Calculated properties

* PbCdSe2 (space group R-3m), (11-20)-oriented surface, 8.3 Å slab: RPBE (remark: doubtful: it includes the strain energy of another functional's geometry) surface energy 0.02 J/m2
* Mg5S4Te (space group R-3m), (11-20) surface, 7.5 Å film: MACE-MPA-0 (machine-learned potential) surface energy 0.53 J/m2
* MnZnSe2 (space group P-3m1), (10-10)-oriented surface, 6.5 Å slab: GGA-PBEsol surface energy 0.46 J/m2
* cubic K2SiF6 (space group Fm-3m), (110) surface, 8.6 Å film: GGA-PBEsol surface energy 0.19 J/m2
* KH2N (space group P4_2/ncm), (100)-oriented surface, 5.0 Å slab: GGA-PBEsol surface energy 0.11 J/m2
* GaAl2P3 (space group P3m1), (11-20)-oriented surface, 3.9 Å slab: MS2 (remark: doubtful: it includes the strain energy of another functional's geometry) surface energy 0.80 J/m2
* W2CoPtP2 (space group Pmn2_1), (100)-oriented surface, 4.0 Å slab: MACE-MPA-0 (machine-learned potential) surface energy 1.68 J/m2
* NbVO5 (space group Cm), (010)-oriented surface, 5.5 Å slab: GGA-PBEsol surface energy 0.54 J/m2